Calculated properties

1. HfO2 in Pca21, Al on Hf's site next to interstitial H, charge -1, spin 1/2, about C1 symmetry, nucleus: Hf with 7 O at 2.04 to 2.26 Å, 3.22 Å from the atom with the most spin: PBEsol on HSE06 geometries (remark: this charge is never the stable one; the electron may be partly the host's own) spin-up minus spin-down electron count in the atom's Voronoi cell 0.198 electrons
2. 3C-SiC in F-43m, Au on Si's site, 3C polytype, charge -1, spin 1, about C3v symmetry, nucleus: Si with 4 C at 1.83 to 1.89 Å, 3.16 Å from the atom with the most spin, mean of 3 alike: HSE (remark: the ground state is unsure) spin-up minus spin-down electron count in the atom's Voronoi cell 0.002 electrons, atomic s spin population ρ_s (PAW sphere) -0.002 electrons, p-orbital spin population in the atom's PAW sphere -0.004 electrons, integrated d spin density inside the atomic PAW sphere 0.006 electrons